First-principles data

Crystal  Space group  Case  Functional  Remark  Result
monoclinic HfTiMoSi6  P2, monoclinic  Ag dopant on a Ti site (Ag_{Ti}), site fraction 1/4  optPBE-vdW  -  density of states within about 0.4 eV of the Fermi energy 0.323 states/eV per atom
rhombohedral magnesium zirconium trioxide  R-3, rhombohedral  (10-11)-oriented surface, thickness t = 8.8 Å  HISS  doubtful: it includes the strain energy of another functional's geometry  surface energy 1.57 J m-2
tetragonal SrZn3Ga  I4mm, tetragonal  neutral Zn vacancy (V_{Zn}) (5-fold site), 25-atom supercell  DFT (r2SCAN)  -  density of states within about 0.4 eV of the Fermi energy 0.418 states/eV per atom
triclinic yttrium diselenide  P-1, triclinic  -  DFT (r2SCAN)  -  volume 26.6 Å^3/atom
tetragonal Hf2TaSi2  P4/mbm, tetragonal  -  DFT (r2SCAN)  -  theoretical energy gap 0.00 eV
hexagonal Ru2CoCu  P-6m2, hexagonal  -  DFT (r2SCAN)  -  theoretical energy gap 0.00 eV
TaVO5  Pnma  -  hybrid DFT (HSE06)  -  theoretical largest E_g near the Fermi energy 3.552 eV; theoretical electronic gap between occupied and empty levels 3.552 eV
Nb3Ni5Sb5  C2  Ti substituting for Nb (site 1 of 2), 1 in 6  r2SCAN+rVV10  -  substitution energy E_sub -0.39 eV
Zr7As4  P-1  neutral As interstitial, 44-atom cell, Zr-rich  DFT (r2SCAN)  -  energy of formation 4.30 eV
Hf5Ga2C3  C2/m  P substituting for C (site 2 of 2), 1 in 9  optPBE-vdW  doubtful: it includes the strain energy of another functional's geometry  substitution energy E_sub 0.84 eV
monoclinic GaAl3N3P  Cm, monoclinic  Sn dopant on a Ga site (Sn_{Ga}), site fraction 1/4  DFT (PBEsol)  doubtful  substitution energy E_sub 0.89 eV
orthorhombic La2Pd4Ga3Al  C222, orthorhombic  Pt dopant on a Pd site (Pt_{Pd}) (site 1 of 3), site fraction 1/12  DFT (PBEsol)  -  substitution energy E_sub -0.35 eV
Hf3TiV2Ta4C10  Pm  -  r2SCAN+SOC  -  density of states within about 0.4 eV of the Fermi energy 0.303 states/eV per atom
FeCo2Ni  R3m  (11-20) surface, 7.4 Å film  PET-OMat-S (machine-learned potential)  -  surface energy 2.44 J m-2
monoclinic TiHf5C5N  P2/m, monoclinic  neutral interstitial N (N_{i}), 24-atom supercell  DFT (r2SCAN)  -  density of states within about 0.4 eV of the Fermi energy 0.203 states/eV per atom
La8PdSn2  -  (001) film, thickness ≈ 13 Å, indices referred to the ordered cell  PBEsol+SOC  -  electron work function 3.05 eV